HfW2MoSi4 (Pmmm), at 10 GPa; PW91; calculated energy band gap 0.00 eV
NbPb$_2$TiO$_6$ (#25); PBEsol; heat of formation -2.27 eV per atom